{"compound": "SnSb₂Te₄", "space_group": "R-3m", "method": "LDA", "calculated E_gap (HOMO-LUMO) [eV]": 0.085}
{"compound": "Sc4YN5", "space_group": "C2/m", "system": "C substituting for N (next to 4 Sc and 2 Y), 6.67% C", "method": "PBE", "calculated E_gap (HOMO-LUMO) [eV]": 0.000}
{"compound": "SnSi₅C₆", "space_group": "P3m1", "system": "neutral Li interstitial, 48-atom cell", "method": "HSE06", "calculated E_gap (HOMO-LUMO) [eV]": 0.000}
{"compound": "Ga₃PAs₂", "space_group": "P3m1", "system": "neutral As vacancy (site 2 of 2), under +0.5% of biaxial strain in the (0001) plane ({111} on the underlying cubic axes), 24-atom cell", "method": "PBE", "calculated E_gap (HOMO-LUMO) [eV]": 0.000}